Simulation summary

| Formula | Space group | Functional | Result |
|---|---|---|---|
| UYCsSe5 | Cmcm | r²SCAN+rVV10 | mean Bader basin volume (Cs) 37.0 Å³; mean Bader basin volume (Y) 15.0 Å³; mean Bader basin volume (U) 20.1 Å³; mean Bader basin volume (Se) 34.4 Å³ |
| VAlMgS4 | Imma | r²SCAN | mean Bader basin volume (Mg) 6.3 Å³; mean Bader basin volume (Al) 4.7 Å³; mean Bader basin volume (V) 10.0 Å³; mean Bader basin volume (S) 28.1 Å³ |
| MoWTa | I4mm | r²SCAN | mean Bader basin volume (Ta) 14.9 Å³; mean Bader basin volume (W) 17.9 Å³; mean Bader basin volume (Mo) 16.3 Å³ |
| Mg2VO2(BO3) | Pbam | r²SCAN+U | mean Bader basin volume (Mg) 4.5 Å³; mean Bader basin volume (V) 8.0 Å³; mean Bader basin volume (B) 1.5 Å³; mean Bader basin volume (O) 13.4 Å³ |
| Y5AgSi2 | I4/mcm | r²SCAN | mean Bader basin volume (Y) 19.6 Å³; mean Bader basin volume (Ag) 43.2 Å³; mean Bader basin volume (Si) 30.8 Å³ |
| CuAcS2 | P21/c | r²SCAN | mean Bader basin volume (Cu) 15.6 Å³; mean Bader basin volume (Ac) 24.1 Å³; mean Bader basin volume (S) 27.7 Å³ |
| NpPb3Na2Se6 | C2/m | r²SCAN+rVV10 | mean Bader basin volume (Na) 9.6 Å³; mean Bader basin volume (Pb) 25.6 Å³; mean Bader basin volume (Np) 20.6 Å³; mean Bader basin volume (Se) 35.2 Å³ |
| Al6Ni5Mg | Cmmm | r²SCAN | mean Bader basin volume (Mg) 5.0 Å³; mean Bader basin volume (Ni) 19.5 Å³; mean Bader basin volume (Al) 7.9 Å³ |
| Sc2Zr5Al | Amm2 | r²SCAN | mean Bader basin volume (Sc) 13.6 Å³; mean Bader basin volume (Zr) 25.3 Å³; mean Bader basin volume (Al) 26.9 Å³ |
| Al4AuYGe2 | R-3m | r²SCAN | mean Bader basin volume (Y) 16.6 Å³; mean Bader basin volume (Au) 39.3 Å³; mean Bader basin volume (Al) 8.1 Å³; mean Bader basin volume (Ge) 34.9 Å³ |
| UTl2O2S2 | C2/m | r²SCAN+rVV10 | mean Bader basin volume (Tl) 28.5 Å³; mean Bader basin volume (U) 16.4 Å³; mean Bader basin volume (O) 14.9 Å³; mean Bader basin volume (S) 28.9 Å³ |
| HfAgKS3 | P21/m | r²SCAN | mean Bader basin volume (K) 21.5 Å³; mean Bader basin volume (Ag) 18.4 Å³; mean Bader basin volume (Hf) 12.4 Å³; mean Bader basin volume (S) 29.5 Å³ |
| Sn3AsO4F3 | R3 | r²SCAN | mean Bader basin volume (Sn) 27.4 Å³; mean Bader basin volume (As) 7.6 Å³; mean Bader basin volume (O) 16.3 Å³; mean Bader basin volume (F) 15.8 Å³ |
| Y3CuAl3Sn2 | P-62m | r²SCAN | mean Bader basin volume (Y) 16.7 Å³; mean Bader basin volume (Cu) 22.1 Å³; mean Bader basin volume (Al) 17.9 Å³; mean Bader basin volume (Sn) 35.2 Å³ |
| NbNiCu | P6/mmm | r²SCAN | mean Bader basin volume (Nb) 13.7 Å³; mean Bader basin volume (Ni) 12.8 Å³; mean Bader basin volume (Cu) 13.0 Å³ |
| AgPtSr3 | Cmmm | r²SCAN | mean Bader basin volume (Sr) 25.1 Å³; mean Bader basin volume (Pt) 48.0 Å³; mean Bader basin volume (Ag) 54.6 Å³ |